Simulation summary

r2SCAN meta-GGA run on stannite Cu2MnGeSe4, elements: metals finished: lowest E_f (antisite pair) = 0.20 eV
r2SCAN meta-GGA run on MoFe14Co (space group Cmmm) finished: density = 8.22 g cm⁻³, formation energy ΔE_cp relative to the most competing phases = 53 meV per atom, energy of cohesion = 4.71 eV atom⁻¹, DOS(E_F) = 0.65 per eV per atom
r2SCAN+rVV10 run on SrPtSi2(001) surface (space group Cmcm, #63) finished: E_surf = 1.2 J m⁻²
r2SCAN meta-GGA run on AcMg2Si2 (space group P4/mmm, #123) finished: mean atomic volume = 23 Å³/atom
r2SCAN meta-GGA run on PbTm2S4 (space group Pnma, #62) finished: lowest E_f (antisite pair) = 1.10 eV
r2SCAN meta-GGA run on lithium ruthenate (space group C2/m, #12) finished: mean atomic volume = 9 Å³/atom
r2SCAN meta-GGA run on RbZn4As3(001) surface (space group P4/mmm, #123) finished: E_surf = 0.3 J m⁻²
HSE06 hybrid DFT run on Pt3VC32S16F48 (space group P-1, #2) finished: computed E_g = 0.9 eV
DFT (PBEsol) run on Sc2InN(0001) surface (space group P63/mmc, #194) finished: E_surf = 1.6 J m⁻²
r2SCAN meta-GGA run on Ba5(BO3)3Cl(130) surface (space group C2221, #20) finished: E_surf = 0.8 J m⁻²
r2SCAN meta-GGA run on Nb3W5(12-32) surface (space group R-3m, #166) finished: WF = 4.0 eV
r2SCAN+rVV10 run on Bi4InSe7 (space group C2/m) finished: shear modulus μ = 16 GPa, Young modulus = 41 GPa
r2SCAN meta-GGA run on CuSn2As3(001) surface (space group Cc, #9) finished: E_surf = 0.7 J m⁻²
the study of a defect (r2SCAN+rVV10, against HSE06's band edges) run on Cd2Zn2TeSe3 (space group C2, #5), bismuth on the tellurium site (Bi_Te) finished: defect formation enthalpy at mid-gap E_F under the growth conditions most favourable to the defect = 1.39 eV, formation energy of the defect on its preferred site (Fermi level at midgap, most favourable chemical potentials) = 1.39 eV
the study of adsorption in HSE06 (starting from r2SCAN's structures) run on Sc3Au2Hg3(11-21) surface (space group P-62m, #189) (remark: on one of two sides that nearly tie) finished: energy of oxygen adsorption with the Heyd–Scuseria–Ernzerhof (HSE06) functional = -2.122 eV
r2SCAN+rVV10 run on Hf5Zn3 (space group P4/mmm, #123) finished: density = 12.00 g cm⁻³, formation energy ΔE_cp relative to the most competing phases = 2 meV per atom, energy of cohesion = 5.02 eV atom⁻¹, DOS(E_F) = 0.57 per eV per atom